1. Pb3Si3N8 in P-6, hexagonal: vdW-DF2 (remark: doubtful: the gap is so narrow that the bands may be inverted) hole eff. mass (directional harmonic avg.) 1.597 m0